Calculated properties

Q: What does r2SCAN+rVV10 give for RbCaAlTe3 (space group Cmcm)?
A: The n-type DOS effective mass is 0.47 m_0, the effective density of states in the conduction band at 300 K is 8.1e+18 per cm³, the splitting between the lowest and second-lowest conduction bands is 0.27 eV, the effective mass of a hole (m*h) is 0.71 m_0, the hole density-of-states effective mass is 2.0 m_0 and the hole effective density of states (Nv) at 300 K is 6.9e+19 per cm³.

Task: estimate the r2SCAN meta-GGA result for K2CrPu3O12 (space group C2/m).
Answer: n-type DOS effective mass 2.1 m_0, effective density of states in the conduction band at 300 K 7.7e+19 per cm³, gap to the next-higher conduction band in the same spin channel 0.08 eV, energy offset to the CBM of the other spin channel 0.68 eV, effective mass of a hole (m*h) 3.9 m_0 and hole density-of-states effective mass 3.1 m_0